{"compound": "CaHfAl5Sb5", "space_group": "#8", "method": "DFT-PBEsol", "unit-cell edge length a [Å]": 13.85, "cell length b [Å]": 3.994, "unit cell dimension c [Å]": 11.00, "density [g/cm³]": 5.873, "average nearest-neighbor distance [Å]": 2.815, "cell angle beta (conventional cell) [deg]": 116.5}